DFT results

crystal & symmetry & theory & remark & result \\
\hline
Mn8N & Fm-3m & DFT-PBEsol & doubtful & density of states within about 0.2 eV of the Fermi energy 0.852 states/eV per atom; degree of spin polarisation around EF -29.05 %; Hill-averaged shear modulus GH 135.6 GPa; E_VRH 340.9 GPa; elastic tensor component C11 349.0 GPa; elastic tensor component C12 176.2 GPa \\
AuCu2PSe4 & I-42m & DFT-HSE06 & - & atomic volume 21.8 Å³/atom \\
Y3AlGeO8 & Cm & DFT-HSE06 & - & computed lowest direct bandgap 4.561 eV \\
NbRhSi & F-43m & DFT-r2SCAN & - & heat of formation -0.74 eV per atom \\
HfPt2S3Se3 & P3m1 & rVV10 & - & atomic volume 21.7 Å³/atom \\
ordered AlSb0.25P0.75 & P2_1 & PET-OMAD-S+D3(BJ) (machine-learned potential) & - & heat of formation -0.27 eV per atom \\
Ti7Ir & Pm-3 & DFT-r2SCAN & - & density of states within about 0.2 eV of the Fermi energy 1.850 states/eV per atom \\
In4BP5 & R3m & PET-OMAD-S (machine-learned potential) & - & lowest zone-center optical phonon frequency (negative if imaginary) 39.32 1/cm \\